Crystal	Symmetry	System	Functional	Remark	Initial-state Hf 4f binding-energy shift from the perfect crystal (mean over 2 atoms 2.1 Å from the defect's centre) [eV]	Initial-state Hf 4f binding-energy shift from the perfect crystal (one atom 2.2 Å from the defect's centre, the lower in value of 2 sorts there) [eV]	Initial-state Hf 4f binding-energy shift from the perfect crystal (one atom 2.2 Å from the defect's centre, the higher in value of 2 sorts there) [eV]
monoclinic hafnium dioxide	P2_1/c, no. 14	N_O, -1 charge state, on the oxygen site with 4 hafnium neighbors between 2.14 and 2.25 Å	r2SCAN	such values missed their lab check, which had only other elements; the frozen core may make Hf's shifts 10 to 20% too large	-0.52	-0.48	-0.41